Calculated properties

PET-OMAD-S (machine-learned potential) predicts that In3Ga2Al2Sb7 (space group I-4m2) has an atomic volume of 31.2 Å^3/atom.
DFT (LDA) predicts that GaMg₂Si (space group Amm2) has a DOS within ~0.2 eV of EF of 0.224 states/eV per atom and an average band velocity magnitude at EF of 8.204 10⁵ m/s.